{"compound": "Cd₄ZnHgS₃Te₃", "space_group": "Cm", "method": "PET-OMAD-S (machine-learned potential)", "polycrystalline shear wave velocity [km/s]": 1.630, "Debye temperature from elastic constants [K]": 179.5}
{"compound": "Sc₂InAlC", "space_group": "P4/mmm", "system": "zinc at the indium position (Zn_In), Zn doping level: 25%", "method": "LDA", "D(E) averaged from about 0.4 eV below to about 0.4 eV above EF [states/eV per atom]": 0.349}
{"compound": "Ir₂Rh₇", "space_group": "P3̄1m", "system": "platinum at the iridium position (Pt_Ir), substitution level 1/6", "method": "vdW-DF-C09", "remark": "doubtful: it includes the strain energy of another functional's geometry", "substitution energy E_sub [eV]": 0.10}
{"compound": "Al₂AsSb (010)", "space_group": "Pmc2₁", "system": "14.4-Å-thick slab", "method": "optB88-vdW", "E_surf [J m⁻²]": 0.68}
{"compound": "Y₅ScN₆", "space_group": "C2/m", "method": "r2SCAN+rVV10", "formation energy per atom [eV/atom]": -2.06}
{"compound": "petedunnite (CaZnSi₂O₆)", "system": "boron at the silicon position (B_Si), substitution level 1/8", "method": "DD-r2SCANH", "remark": "doubtful", "calculated largest energy gap near the Fermi level [eV]": 4.799}
{"compound": "Sc₂InN₃ (010)", "space_group": "Pmmn", "system": "6.8-Å-thick slab", "method": "HSE06", "average nearest-neighbor distance [Å]": 2.219, "z_max − z_min of the slab's atomic positions [Å]": 4.612, "min. internuclear distance [Å]": 2.180}
{"compound": "TaNbSn₄", "space_group": "I422", "method": "HSE06", "incompressibility [GPa]": 112}
{"compound": "TaW2SnS8", "space_group": "Cm", "system": "sheet, 2 layers", "method": "optB86b-vdW", "work function Φ [eV]": 5.97}
{"compound": "Pt₂SeS", "space_group": "P4₂", "method": "PBEsol", "excess enthalpy over a mechanical mixture of P42/m PtS and P42/m PtSe [meV per atom]": 33.45}
{"compound": "HfTi₄N₄ (001)", "space_group": "I4/m", "system": "8.4-Å-thick slab", "method": "r2SCAN+SOC", "E_surf [J m⁻²]": 1.62}
{"compound": "Co2Hf3Ge4", "space_group": "C2/m", "system": "(010) surface, 7.9 Å film", "method": "HSE06", "D(E) averaged from about 0.2 eV below to about 0.2 eV above EF [states/eV per atom]": 0.282, "spin polarization ratio near the Fermi energy [%]": -2.83, "maximum spin magnetic moment on a single atom [Bohr magnetons]": 1.778}